[r2SCAN-L] BaBi2Al2O7 (R32) (remark: doubtful): hole eff. mass (directional harmonic avg.) = 5.823 m_e